Computed values

## Hf<sub>2</sub>ZrSe<sub>5</sub>Te in Cm, +3% equibiaxial strain in (100), other strain components zero
optB88-vdW results
calculated band gap: 0.36 eV

## Mn<sub>3</sub>Ru<sub>3</sub>In<sub>2</sub>C<sub>2</sub> in P4mm, +3.6% [001]/[110] shear strain
DFT (PBE) results
calculated band gap: 0.00 eV